Simulation summary

| formula | system | method | remark | work function of the bare surface [eV] |
|---|---|---|---|---|
| clean Ni(111) | ordered monolayer of the phosphonic acid C11H25O4P (R-PO(OH)2 → RPO3H* + ½ H2, R = 11-hydroxyundecyl), surface density 3.85 molecules per nm², 1 in each cell | optB88-vdW on rev-vdW-DF2 geometries | not checked against measurements; noisy by about 0.05 eV | 5.39 |
| bare Al(111) | ordered monolayer of the thiol C12H26S (R-SH → RS* + ½ H2, R = dodecyl), 3.63 molecules per nm², 1 per cell | BEEF-vdW on rev-vdW-DF2 geometries | not checked against measurements | 4.28 |